Calculated properties

Task: estimate the hybrid DFT (HSE06) result for TiPtS2Se2 in P-3m1 (on the lattice of TiSnS2Se2).
Answer: theoretical smallest valence-to-conduction band gap at the same k-point 0.603 eV

Q: What does RS-DDH give for HgPbZn2S3Se in Cm (on the lattice of CdHgZn2S3Se)?
A: The theoretical smallest valence-to-conduction band gap at the same k-point is 2.288 eV.

Task: estimate the B3LYP result for Rb2CaPbBr6 in Fm-3m (on the lattice of Cs2CaPbBr6).
Answer: theoretical smallest valence-to-conduction band gap at the same k-point 4.983 eV

Q: What does r2SCAN+rVV10 give for C32H16O6 in P21/c (at 1 GPa)?
A: The theoretical smallest valence-to-conduction band gap at the same k-point is 0.836 eV.

Q: What does hybrid DFT (HSE06) give for Sr2Al2O5 in Immm?
A: The theoretical smallest valence-to-conduction band gap at the same k-point is 3.800 eV.

Task: estimate the DFT (r2SCAN) result for Pb2HgSSe2 in Cmc21.
Answer: theoretical smallest valence-to-conduction band gap at the same k-point 1.520 eV

Task: estimate the DFT-PBEsol result for CaCdPH in P63mc (-2% biaxial strain in the (0001) plane).
Answer: theoretical smallest valence-to-conduction band gap at the same k-point 1.813 eV

Q: What does DFT (r2SCAN) give for In3AlP2As2 in Cmm2?
A: The theoretical smallest valence-to-conduction band gap at the same k-point is 1.125 eV.

Q: What does HSE12 give for Ba2CdSe2F2 in P-4m2?
A: The theoretical smallest valence-to-conduction band gap at the same k-point is 3.217 eV.

Task: estimate the hybrid DFT (HSE06) result for ordered Ba1.5Sr0.5MgSi2O7 in Cm (+1% uniaxial strain along [010]).
Answer: theoretical smallest valence-to-conduction band gap at the same k-point 6.383 eV, strain energy Es 0.545 meV per atom and uniaxial stress σ (positive in tension) 1.331 GPa

Q: What does hybrid DFT (HSE06) give for Ga4Al2AsSb5 in C2 (-0.5% biaxial strain in the (001) plane)?
A: The theoretical smallest valence-to-conduction band gap at the same k-point is 1.169 eV, the hole eff. mass (directional harmonic avg.) is 0.136 m_0, the strain energy Es is 0.554 meV per atom and the average of the two in-plane principal stresses (tension taken as positive) is -0.571 GPa.

Q: What does HSE06@PBE give for Li2HCl in R-3m (+1% biaxial strain in the (0001) plane)?
A: The theoretical smallest valence-to-conduction band gap at the same k-point is 5.074 eV.

Q: What does DFT-PBEsol give for YbIn2O4 in C2/m (remark: doubtful: it relaxed to a cell whose proportions differ from the given one's by over 8%; 4f levels left out)?
A: The theoretical smallest valence-to-conduction band gap at the same k-point is 0.582 eV.

Task: estimate the HSE06+D3 result for C4H16B5NO11 in P1 (+1.5% biaxial strain in the (001) plane, other dimensions held).
Answer: theoretical smallest valence-to-conduction band gap at the same k-point 7.214 eV

Task: estimate the WC result for Pb2SnZnS4 in P4/mmm (remark: doubtful: the gap is so narrow that the bands may be crossed or inverted).
Answer: theoretical smallest valence-to-conduction band gap at the same k-point 0.036 eV

Q: What does mBJ give for LaPb2TaO6 in I4/m (at 6 GPa)?
A: The theoretical smallest valence-to-conduction band gap at the same k-point is 3.104 eV.